crystal & space group & case & functional & remark & result \\
\hline
monoclinic MgCd3SSe3 & Cm, no. 8 & - & PET-MAD-S 1.6 (machine-learned potential) & - & lowest Γ-point phonon frequency excluding acoustic modes (imaginary reported as negative) 40.39 cm^-1 \\
trigonal CoCuSn2 (10-10) surface & P-3m1, no. 164 & film thickness 6.9 Å & LDA & doubtful: it includes the strain energy of another functional's geometry & surface energy 1.45 J/m^2 \\
tetragonal NbMo5Ir2 & P-4m2, no. 115 & Fe substituting for Mo (FeMo) (site 1 of 2), on 1 of 20 sublattice sites & r2SCAN & - & ΔE_sub 0.33 eV \\
W4ReMo3Sn4 & Amm2 & - & r2SCAN & - & mass density 12.57 g/cc; average nearest-neighbor distance 2.736 Å; cell parameter a 4.499 Å; lattice parameter b 4.499 Å; cell length c 21.99 Å; mean nearest-neighbour (NN) distance of molybdenum for a coordination number of 13 2.928 Å \\
hexagonal La2Se2HF & P-6m2, no. 187 & - & M06-SX & - & calculated maximum gap around the Fermi energy 2.878 eV; calculated occupied-unoccupied gap 2.878 eV \\
IrRh7 & Fm-3m & - & r2SCAN & - & average DOS within approximately ±0.4 eV of the Fermi level 1.286 states/eV per atom \\
triclinic MoRuIr6Co4 & P-1, no. 2 & - & PBEsol+SOC & - & average DOS within approximately ±0.4 eV of the Fermi level 1.156 states/eV per atom; largest atomic spin magnetic moment 0.850 μ_B; largest orbital moment magnitude on any atom 0.033 μ_B \\
cubic uranium trisilicide & Pm-3m, no. 221 & Y substituting for U (YU), on 1 of 8 sublattice sites & SevenNet-0 (machine-learned potential) & - & ΔE_sub 0.66 eV \\
Ba2Ag2Cu2Se3S & Cm & - & LDA & - & formation energy -0.90 eV atom⁻¹ \\
NiAu & - & thin film exposing the (001) face, around 14 Å in thickness & PBEsol+SOC & - & average DOS within approximately ±0.2 eV of the Fermi level 1.089 states/eV per atom; largest atomic spin magnetic moment 0.504 μ_B; largest orbital moment magnitude on any atom 0.059 μ_B \\
BaRu2AsP & I4mm & neutral P interstitial, 25-atom cell, from the pure elements & MACE-MPA-0 (machine-learned potential) & doubtful & E_form 0.35 eV \\
tetragonal IrRh8 & I4/mmm, no. 139 & - & r2SCAN & - & formation energy -0.01 eV atom⁻¹ \\